DFT results

Within DFT-PBE, Sm2Rh11 (space group P-3m1) is found to have a crystallographic density D_x of 10.97 g/cm³, a signed distance to the hull of all other phases (positive above) of 78 meV per atom and a total density of states (TDOS) at E_F of 1.60 per eV per atom.
Within HSEsol, Li5GaSe4 (space group P-42m) is found to have a ΔE_f of -1.22 eV/atom.